First-principles data

PBE predicts that CaSnZr₂S₆ [P4/mmm] has a directionally averaged hole effective mass (harmonic mean) of 0.689 m_e.

PBE+D3(BJ) predicts that Mg₄CdO₅ [I4/m] (remark: doubtful) has a directionally averaged hole effective mass (harmonic mean) of 1.661 m_e.

PBE+D3 gives Al4Se3S [P3m1] a directionally averaged hole effective mass (harmonic mean) of 0.501 m_e, a Hill-averaged shear modulus G_H of 17.72 GPa, a polycrystalline Young's modulus (Hill) of 44.59 GPa, an elastic tensor component C11 of 93.42 GPa and an elastic tensor component C12 of 25.73 GPa.

PBE gives BaTiO₂S [Pm] (uniaxial strain ∥ [010]: -2.4%) a directionally averaged hole effective mass (harmonic mean) of 0.707 m_e, a strain-induced change in total energy of 3.085 meV/atom and a uniaxial stress (tension positive) of -2.176 GPa.

vdW-DF-C09 gives TaNbSb₂O₁₀ [Pm] ((001) plane strained biaxially by -1.2%) (remark: doubtful) a directionally averaged hole effective mass (harmonic mean) of 2.226 m_e.

PBE predicts that vacancy-ordered double perovskite Cs₂PtI₆ (remark: doubtful) has a directionally averaged hole effective mass (harmonic mean) of 0.915 m_e.

SCAN predicts that Ca2TiSnO6 [I4/m] (remark: doubtful) has a directionally averaged hole effective mass (harmonic mean) of 2.241 m_e.

PBE predicts that Pb₃ZrHf₂O₉ [Pm] has a directionally averaged hole effective mass (harmonic mean) of 0.636 m_e.